formula; theory; remark; result
I4₁/amd YSi₂(001)/P3̄m1 BaMg₂P₂(101̄1) interface; r²SCAN+rVV10; this method failed a lab check: work of separation; work of separation per unit area 0.98 J/m^2
Sr₀.₅Pb₀.₅SnO₃/SrZrO₃ heterojunction, strained to Sr₀.₅Pb₀.₅SnO₃ (001); a dielectric-dependent hybrid + SOC; -; "valence band offset ΔEv (positive if lower in SrZrO₃) 0.909 eV; calculated energy gap of Sr₀.₅Pb₀.₅SnO₃ 3.290 eV; calculated energy gap of SrZrO₃ 5.906 eV"
GaAsSb (43.75% Sb)/AlAs heterojunction, strained to GaAs (001); HSE06 + SOC; -; "conduction band offset ΔEc (positive if lower in GaAs₀.₅₆₂₅Sb₀.₄₃₇₅) -0.089 eV; valence band offset ΔEv (positive if lower in AlAs) 1.195 eV; calculated energy gap of GaAs₀.₅₆₂₅Sb₀.₄₃₇₅ 0.866 eV; calculated energy gap of AlAs 1.971 eV"
Pm3̄m RuAl(100)/Pm3̄m LaMg(100) interface; r²SCAN+rVV10; -; "work of separation per unit area 4.08 J/m^2; minimum atom–atom distance between film and substrate 2.29 angstrom; Φ(RuAl) − Φ(LaMg) 1.90 eV"
interface between amorphous Ba₀.₆Ga₀.₄O₁.₂ and 4H-SiC; r²SCAN with hybrid band edges; a learned potential made the glass; valence band discontinuity (barrier for holes) 1.827 eV
P6₃/mmc WB₂(0001)/I4̄2m Zr₃GeO₈(101) interface; r²SCAN+rVV10; this method failed a lab check: work of separation; work of separation per unit area 2.18 J/m^2
Au(001)/β-gallia-type Ga₂O₃(100) interface; r²SCAN+rVV10; -; interfacial separation 2.59 angstrom
P6₃mc InN(112̄0)/Fd3̄m ZnGa₂O₄(100); r²SCAN+rVV10 with HSE06 band edges; -; "valence band offset ΔEv (positive if lower in ZnGa₂O₄) 1.57 eV; conduction band offset ΔEc (positive if lower in ZnGa₂O₄) -2.16 eV"
Mo(110)/MgF₂(100) interface; r²SCAN+rVV10; -; interfacial separation 2.16 angstrom
Pnnm CuSe₂(010)/Fm3̄m Mg₂Ge(110) interface; r²SCAN+rVV10; -; "minimum atom–atom distance between film and substrate 2.50 angstrom; interfacial dipole 1.05 eV"
P42/mnm GeO2(100) on R-3c GaF3(11-20); r²SCAN+rVV10; -; "work of separation per unit area 1.77 J/m^2; minimum atom–atom distance between film and substrate 1.90 angstrom; interfacial dipole -0.61 eV"
TiN(100)/1L GeS; r²SCAN+rVV10 with HSE06 band edges; this method failed a lab check: a barrier's change between two contacts, against spectra; "electron injection barrier 0.323 eV; hole injection barrier 2.076 eV"
Fm3̄m LaH₂(111)/P6₃/m Ba₄Ta₂O₉(0001) interface; r²SCAN+rVV10; -; minimum atom–atom distance between film and substrate 2.52 angstrom
F4̄3m CuBr(110)/Fm3̄m CaF₂(110) interface; r²SCAN+rVV10; -; "work of separation per unit area 0.28 J/m^2; minimum atom–atom distance between film and substrate 2.08 angstrom; interfacial dipole 1.60 eV"
PtRu/amorphous SiO₂; r2SCAN meta-GGA; a learned potential made the glass; "effective work function of the metal on the dielectric 4.918 eV; work function of the metal surface exposed by separating the interface 5.157 eV; unrelaxed interfacial separation energy per unit area 0.441 J/m^2"
P6/mmm CoSn(10-10) on Fm-3m BaSe(100); r²SCAN+rVV10; -; "minimum atom–atom distance between film and substrate 2.47 angstrom; interfacial dipole 1.62 eV"